First-principles data

RbGa2Bi2 (I4/mmm) by r2SCAN+rVV10 -> electronic DOS at the Fermi energy 0.13 per eV per atom
orthorhombic tantalum chromium boride TaCrB2 (Amm2) by DFT-r2SCAN -> electronic DOS at the Fermi energy 0.52 per eV per atom
orthorhombic magnesium nickel iridium arsenide Mg2NiIrAs2 (Ibam) by DFT-r2SCAN -> electronic DOS at the Fermi energy 0.36 per eV per atom
orthorhombic intermetallic MoRhPt2 (Pmm2) by DFT-r2SCAN -> electronic DOS at the Fermi energy 0.70 per eV per atom